{"formula": "C4H5F3O3", "sg": "P-1", "case": "external pressure of 4.5 GPa", "xc": "rMS-RPBEl", "calculated band gap [eV]": 5.3}
{"formula": "CuAuPd6", "sg": "P4/mmm", "xc": "HISS+SOC", "calculated band gap [eV]": 0.0}
{"formula": "AgCo8", "sg": "I4/mmm", "xc": "DFT (PBEsol)", "calculated band gap [eV]": 0.0}
{"formula": "HfZnMgO4", "sg": "Imma", "xc": "r2SCAN meta-GGA", "calculated band gap [eV]": 4.0}
{"formula": "3R graphite (carbon)", "case": "uniaxially strained by +1% along [11-20], zero transverse strain", "xc": "DFT-LDA", "remark": "doubtful: so small a gap may close between the k-points", "calculated band gap [eV]": 0.0, "lab value": "unstrained C (diamond, Fd-3m): band gap = 5.3 eV (0 K)"}
{"formula": "cobalt digermanide", "sg": "C2/m", "case": "with the lattice vectors of RuGe2", "xc": "DFT (PBEsol)", "calculated band gap [eV]": 0.0, "lab value": "unstrained CoGe2 (phase not stated): band gap = 0 eV (metallic, no gap)"}
{"formula": "AgLaO3", "sg": "Pm-3m", "xc": "WC", "calculated band gap [eV]": 0.0}
{"formula": "NiLi2Br5", "sg": "Cm", "case": "-0.8% biaxial strain parallel to (010)", "xc": "DFT (PBEsol)", "remark": "doubtful: the gap is so narrow that the bands may be crossed or inverted", "calculated band gap [eV]": 0.0}